DFT results

| Compound | System | Theory | Remark | Result |
|---|---|---|---|---|
| amorphous Ga-Zn oxide (Ga:Zn = 2:1) | Zn atom (neighbours O at 1.92, 1.96, 1.97 and 1.98 Å; nearest metal Ga at 2.87 Å; 4.61 Å from the defect) at an O vacancy (charge +1; the missing O was bonded to 3 Ga; nearest metals Ga at 1.6 Å, Ga at 1.9 Å, Ga at 2.1 Å, Zn at 3.2 Å and Ga at 3.2 Å) | LAK on r²SCAN geometries | a learned potential made the glass; this form is never the stable one in HSE06 | net s spin on the atom (in its PAW sphere) 0.002 electrons; net p spin on the atom (in its PAW sphere) 0.004 electrons; net d spin on the atom (in its PAW sphere) 0.004 electrons |
| amorphous InGaZnO₄ (a-InGaZnO₄) | In atom (neighbours O at 2.10, 2.11, 2.12, 2.15 and 2.21 Å; nearest metal Ga at 3.00 Å; 2.42 Å from the defect) at an O vacancy (charge +1; the missing O was bonded to 2 In and 2 Zn; nearest metals In at 2.1 Å, Zn at 2.4 Å, In at 2.4 Å, Zn at 2.8 Å and Zn at 3.8 Å) | HSE06 on r²SCAN geometries | a learned potential made the glass; it may ionize in a larger cell; this form is never the stable one in HSE06 | net s spin on the atom (in its PAW sphere) 0.007 electrons; net p spin on the atom (in its PAW sphere) 0.003 electrons; net d spin on the atom (in its PAW sphere) 0.002 electrons |
| amorphous In-Ga oxide (In:Ga = 1:1) | In atom (neighbours O at 2.11, 2.12, 2.15, 2.16, 2.21 and 2.43 Å; nearest metal Ga at 2.94 Å; 4.99 Å from the defect) at an O vacancy (charge +1; the missing O was bonded to 1 In and 2 Ga; nearest metals Ga at 1.7 Å, In at 1.9 Å, Ga at 2.6 Å, Ga at 3.3 Å and In at 3.4 Å) | HSE06 on r²SCAN geometries | a learned potential made the glass; this form is never the stable one in HSE06 | net s spin on the atom (in its PAW sphere) 0.002 electrons; net p spin on the atom (in its PAW sphere) 0.001 electrons; net d spin on the atom (in its PAW sphere) 0.001 electrons |
| indium zinc oxide (amorphous, 2 In per 1 Zn) | O atom (neighbours In at 2.08 Å (which has 3 O), In at 2.12 Å (5 O), In at 2.29 Å (6 O); 2.53 Å from the defect) at an O vacancy (charge +1; the missing O was bonded to 4 In; nearest metals In at 1.7 Å, In at 2.4 Å, In at 2.5 Å, In at 2.8 Å and Zn at 3.6 Å) | r²SCAN | a learned potential made the glass; it may ionize in a larger cell; this form is never the stable one in HSE06 | net s spin on the atom (in its PAW sphere) 0.003 electrons; net p spin on the atom (in its PAW sphere) 0.061 electrons |
| amorphous oxide with a metal composition of In:Ga:Zn = 3:1:2 | O atom (neighbours Ga at 1.85 Å (which has 3 O), Zn at 1.99 Å (4 O), In at 2.22 Å (6 O); 2.9 Å from the defect) at an O vacancy holding one H (charge 0; as H on metal; the missing O was bonded to 3 In and 1 Ga; nearest metals Zn at 1.7 Å, Ga at 1.8 Å, In at 2.5 Å, Zn at 2.9 Å and Zn at 3.5 Å) | LAK on r²SCAN geometries | a learned potential made the glass; this form is never the stable one in HSE06 | net s spin on the atom (in its PAW sphere) 0.006 electrons; net p spin on the atom (in its PAW sphere) 0.055 electrons |
| amorphous In-Zn oxide (In:Zn = 1:2) | In atom (neighbours O at 2.08, 2.12, 2.16, 2.17 and 2.22 Å; nearest metal In at 3.13 Å; 6.92 Å from the defect) at an O vacancy (charge +1; the missing O was bonded to 2 In and 2 Zn; nearest metals Zn at 2.1 Å, Zn at 2.2 Å, In at 2.3 Å, In at 2.6 Å and Zn at 3.3 Å) | LAK on r²SCAN geometries | a learned potential made the glass; it may ionize in a larger cell; this form is never the stable one in HSE06 | net s spin on the atom (in its PAW sphere) 0.005 electrons; net p spin on the atom (in its PAW sphere) 0.003 electrons; net d spin on the atom (in its PAW sphere) 0.001 electrons |
| amorphous In-Ga-Zn oxide (In:Ga:Zn = 1:3:2) | In atom (neighbours O at 2.06, 2.09, 2.16 and 2.24 Å; H at 2.25 Å; nearest metal Zn at 3.06 Å; 2.02 Å from the defect) at an O vacancy holding one H (charge 0; as H on metal; the missing O was bonded to 2 In and 1 Ga; nearest metals In at 1.7 Å, In at 2.0 Å, Ga at 2.2 Å, Zn at 3.4 Å and Zn at 3.5 Å) | r²SCAN | a learned potential made the glass; this form is never the stable one in HSE06 | net s spin on the atom (in its PAW sphere) 0.018 electrons; net p spin on the atom (in its PAW sphere) 0.020 electrons; net d spin on the atom (in its PAW sphere) 0.007 electrons |
| gallium zinc oxide (amorphous, 1 Ga per 1 Zn) | O atom (neighbours Zn at 1.96 Å (which has 3 O), Zn at 2.03 Å (4 O), Zn at 2.05 Å (4 O), Zn at 2.22 Å (4 O); 4.25 Å from the defect) at an O vacancy holding one H (charge 0; as H on metal; the missing O was bonded to 1 Ga and 3 Zn; nearest metals Ga at 1.9 Å, Zn at 2.4 Å, Zn at 2.6 Å, Ga at 2.8 Å and Zn at 2.9 Å) | LAK on r²SCAN geometries | a learned potential made the glass; this form is never the stable one in HSE06 | net s spin on the atom (in its PAW sphere) 0.005 electrons; net p spin on the atom (in its PAW sphere) 0.090 electrons |
| gallium zinc oxide (amorphous, 5 Ga per 1 Zn) | O atom (neighbours Ga at 1.78 Å (which has 4 O), Ga at 1.82 Å (4 O); 2.51 Å from the defect) at an O vacancy holding two H (charge +1; as unbonded H and H on metal; the missing O was bonded to 3 Ga; nearest metals Ga at 1.7 Å, Ga at 2.1 Å, Ga at 2.5 Å, Ga at 3.0 Å and Ga at 3.4 Å) | HSE06 on r²SCAN geometries | a learned potential made the glass; this form is never the stable one in HSE06 | net s spin on the atom (in its PAW sphere) 0.002 electrons; net p spin on the atom (in its PAW sphere) 0.061 electrons |
| amorphous oxide with a metal composition of In:Ga:Zn = 1:1:2 | Zn atom (neighbours O at 1.82, 1.91 and 2.13 Å; nearest metal Ga at 2.73 Å; 1.85 Å from the defect) at an O vacancy (charge +1; the missing O was bonded to 1 In and 3 Zn; nearest metals Zn at 1.9 Å, In at 1.9 Å, Zn at 2.3 Å, Zn at 2.5 Å and Zn at 3.5 Å) | LAK on r²SCAN geometries | a learned potential made the glass; this form is never the stable one in HSE06 | net s spin on the atom (in its PAW sphere) 0.016 electrons; net p spin on the atom (in its PAW sphere) 0.038 electrons; net d spin on the atom (in its PAW sphere) 0.025 electrons |
| amorphous In-Ga oxide (In:Ga = 1:5) | In atom (neighbours O at 2.00, 2.08, 2.08, 2.09 and 2.64 Å; nearest metal Ga at 3.10 Å; 6.16 Å from the defect) at an O vacancy (charge +1; the missing O was bonded to 3 Ga; nearest metals Ga at 1.7 Å, Ga at 2.7 Å, Ga at 2.7 Å, Ga at 3.2 Å and Ga at 3.3 Å) | LAK on r²SCAN geometries | a learned potential made the glass; this form is never the stable one in HSE06 | net s spin on the atom (in its PAW sphere) 0.001 electrons; net p spin on the atom (in its PAW sphere) 0.000 electrons; net d spin on the atom (in its PAW sphere) 0.000 electrons |
| amorphous Ga₂O₃ (a-Ga₂O₃) | H atom (nearest O at 0.996 and 2.70 Å; its O has Ga at 1.91 Å (which has 5 O), Ga at 2.02 Å (6 O), Ga at 2.33 Å (5 O)) at interstitial H (charge 0; as a hydroxyl; nearest metals Ga at 2.1 Å, Ga at 2.5 Å, Ga at 2.6 Å, Ga at 3.0 Å and Ga at 3.0 Å) | r²SCAN | a learned potential made the glass; it may ionize in a larger cell; this form is never the stable one in HSE06 | net s spin on the atom (in its PAW sphere) 0.001 electrons |
| amorphous oxide with a metal composition of In:Ga:Zn = 1:2:1 | O atom (neighbours Ga at 1.86 Å (which has 4 O), Zn at 1.95 Å (3 O), In at 2.10 Å (5 O); 2.91 Å from the defect) at an O vacancy (charge +1; the missing O was bonded to 2 Ga and 1 Zn; nearest metals Ga at 1.9 Å, Zn at 1.9 Å, Ga at 1.9 Å, Ga at 3.1 Å and Ga at 3.3 Å) | r²SCAN | a learned potential made the glass; the structure isn't a minimum in HSE06; this form is never the stable one in HSE06 | net s spin on the atom (in its PAW sphere) 0.002 electrons; net p spin on the atom (in its PAW sphere) 0.031 electrons |
| indium gallium oxide (amorphous, 1 In per 2 Ga) | In atom (neighbours O at 1.99, 2.07, 2.13 and 2.27 Å; nearest metal Ga at 3.00 Å; 2.29 Å from the defect) at an O vacancy (charge +1; the missing O was bonded to 4 In; nearest metals In at 2.2 Å, In at 2.3 Å, In at 2.3 Å, Ga at 3.3 Å and Ga at 3.6 Å) | r²SCAN | a learned potential made the glass; it may ionize in a larger cell; this form is never the stable one in HSE06 | net s spin on the atom (in its PAW sphere) 0.040 electrons; net p spin on the atom (in its PAW sphere) 0.024 electrons; net d spin on the atom (in its PAW sphere) 0.008 electrons |
| amorphous Ga-Zn oxide (Ga:Zn = 1:5) | Zn atom (neighbours O at 1.94, 1.95, 2.09 and 2.26 Å; nearest metal Zn at 2.78 Å; 2.32 Å from the defect) at an O vacancy (charge +1; the missing O was bonded to 4 Zn; nearest metals Zn at 1.8 Å, Zn at 2.3 Å, Zn at 2.5 Å, Zn at 2.7 Å and Zn at 3.1 Å) | LAK on r²SCAN geometries | a learned potential made the glass; it may ionize in a larger cell; this form is never the stable one in HSE06 | net s spin on the atom (in its PAW sphere) 0.001 electrons; net p spin on the atom (in its PAW sphere) 0.003 electrons; net d spin on the atom (in its PAW sphere) 0.007 electrons |
| amorphous oxide with a metal composition of In:Ga:Zn = 1:4:1 | Ga atom (neighbours O at 1.82, 1.85, 1.86 and 1.89 Å; nearest metal Ga at 3.14 Å; 4.35 Å from the defect) at an O vacancy (charge +1; the missing O was bonded to 1 In and 2 Ga; nearest metals In at 1.2 Å, Ga at 2.6 Å, Ga at 3.1 Å, Ga at 3.3 Å and Zn at 3.4 Å) | LAK on r²SCAN geometries | a learned potential made the glass; this form is never the stable one in HSE06 | net s spin on the atom (in its PAW sphere) 0.002 electrons; net p spin on the atom (in its PAW sphere) 0.003 electrons; net d spin on the atom (in its PAW sphere) 0.002 electrons |
| amorphous oxide with a metal composition of In:Ga:Zn = 10:1:1 | In atom (neighbours O at 2.02, 2.06, 2.07 and 2.08 Å; nearest metal In at 3.14 Å; 3.05 Å from the defect) at an O vacancy holding one H (charge 0; as H on metal; the missing O was bonded to 3 In; nearest metals In at 2.1 Å, In at 2.1 Å, In at 3.1 Å, In at 3.7 Å and Ga at 3.7 Å) | HSE06 on r²SCAN geometries | a learned potential made the glass; it may ionize in a larger cell; this form is never the stable one in HSE06 | net s spin on the atom (in its PAW sphere) 0.014 electrons; net p spin on the atom (in its PAW sphere) 0.008 electrons; net d spin on the atom (in its PAW sphere) 0.001 electrons |
| amorphous oxide with a metal composition of In:Ga:Zn = 3:1:1 | In atom (neighbours O at 2.11, 2.12, 2.17, 2.18 and 2.22 Å; nearest metal Ga at 3.00 Å; 2.24 Å from the defect) at an O vacancy (charge +1; the missing O was bonded to 4 In; nearest metals In at 2.1 Å, In at 2.2 Å, In at 2.6 Å, In at 2.6 Å and In at 3.7 Å) | LAK on r²SCAN geometries | a learned potential made the glass; the structure isn't a minimum in HSE06; it may ionize in a larger cell; this form is never the stable one in HSE06 | net s spin on the atom (in its PAW sphere) 0.027 electrons; net p spin on the atom (in its PAW sphere) 0.020 electrons; net d spin on the atom (in its PAW sphere) 0.006 electrons |
| indium zinc oxide (amorphous, 5 In per 1 Zn) | H atom (neighbours In at 1.87 Å (which has 4 O), In at 2.11 Å (5 O), In at 2.19 Å (5 O); nearest O at 2.54 and 2.57 Å) at an O vacancy holding two H (charge +1; as two H on metals; the missing O was bonded to 3 In; nearest metals In at 2.1 Å, In at 2.1 Å, In at 2.2 Å, Zn at 3.3 Å and Zn at 3.4 Å) | LAK on r²SCAN geometries | a learned potential made the glass; the structure isn't a minimum in HSE06; this form is never the stable one in HSE06 | net s spin on the atom (in its PAW sphere) 0.002 electrons |
| indium zinc oxide (amorphous, 1 In per 1 Zn) | O atom (neighbours In at 2.07 Å (which has 4 O), Zn at 2.10 Å (5 O), In at 2.12 Å (5 O), In at 2.16 Å (5 O); 2.83 Å from the defect) with the most spin in its sphere at an O vacancy (charge +1; the missing O was bonded to 3 In; nearest metals In at 2.2 Å, In at 2.2 Å, In at 2.4 Å, Zn at 3.2 Å and Zn at 3.4 Å) | LAK on r²SCAN geometries | a learned potential made the glass; it may ionize in a larger cell; this form is never the stable one in HSE06 | net s spin on the atom (in its PAW sphere) 0.010 electrons; net p spin on the atom (in its PAW sphere) 0.084 electrons |
| amorphous In-Ga-Zn oxide (In:Ga:Zn = 5:1:6) | H atom (neighbours Ga at 1.58 Å (which has 3 O); nearest O at 2.71 and 2.82 Å) at an O vacancy holding two H (charge +1; as one H on metal and a hydroxyl; the missing O was bonded to 2 In and 1 Ga; nearest metals Ga at 1.9 Å, In at 2.4 Å, In at 2.5 Å, Zn at 3.2 Å and Zn at 3.7 Å) | HSE06 on r²SCAN geometries | a learned potential made the glass; this form is never the stable one in HSE06 | net s spin on the atom (in its PAW sphere) 0.008 electrons |
| amorphous oxide with a metal composition of In:Ga:Zn = 4:1:1 | In atom (neighbours O at 2.14, 2.14, 2.16, 2.22 and 2.25 Å; nearest metal In at 3.16 Å; 7.15 Å from the defect) at an O vacancy holding one H (charge 0; as H on metal; the missing O was bonded to 3 In and 1 Zn; nearest metals Zn at 1.6 Å, In at 2.1 Å, In at 2.2 Å, In at 3.6 Å and In at 3.6 Å) | HSE06 on r²SCAN geometries | a learned potential made the glass; this form is never the stable one in HSE06 | net s spin on the atom (in its PAW sphere) 0.001 electrons; net p spin on the atom (in its PAW sphere) 0.001 electrons; net d spin on the atom (in its PAW sphere) 0.000 electrons |
| amorphous oxide with a metal composition of In:Ga:Zn = 2:3:1 | In atom (neighbours O at 2.10, 2.11, 2.15, 2.25, 2.29 and 2.63 Å; nearest metal Ga at 3.12 Å; 4.17 Å from the defect) at an O vacancy (charge +1; the missing O was bonded to 2 In and 1 Ga; nearest metals In at 1.7 Å, Ga at 1.8 Å, In at 2.5 Å, Ga at 2.9 Å and Zn at 3.0 Å) | r²SCAN | a learned potential made the glass; this form is never the stable one in HSE06 | net s spin on the atom (in its PAW sphere) 0.003 electrons; net p spin on the atom (in its PAW sphere) 0.003 electrons; net d spin on the atom (in its PAW sphere) 0.001 electrons |
| amorphous oxide with a metal composition of In:Ga:Zn = 1:1:4 | O atom (neighbours Zn at 1.92 Å (which has 3 O), Zn at 1.98 Å (4 O), Zn at 2.02 Å (4 O), In at 2.20 Å (6 O); 3.52 Å from the defect) at an O vacancy (charge +1; the missing O was bonded to 4 Zn; nearest metals Zn at 2.0 Å, Zn at 2.1 Å, Zn at 2.2 Å, Zn at 3.2 Å and Zn at 3.3 Å) | HSE06 on r²SCAN geometries | a learned potential made the glass; this form is never the stable one in HSE06 | net s spin on the atom (in its PAW sphere) 0.003 electrons; net p spin on the atom (in its PAW sphere) 0.025 electrons |
| amorphous oxide with a metal composition of In:Ga:Zn = 1:3:6 | Ga atom (neighbours O at 1.86, 1.88, 1.92, 1.95 and 2.07 Å; nearest metal Zn at 2.79 Å; 4.07 Å from the defect) at an O vacancy (charge +1; the missing O was bonded to 2 Ga and 1 Zn; nearest metals Ga at 1.6 Å, Ga at 1.8 Å, Zn at 2.5 Å, Ga at 3.4 Å and Zn at 3.5 Å) | LAK on r²SCAN geometries | a learned potential made the glass; this form is never the stable one in HSE06 | net s spin on the atom (in its PAW sphere) -0.001 electrons; net p spin on the atom (in its PAW sphere) -0.002 electrons; net d spin on the atom (in its PAW sphere) 0.000 electrons |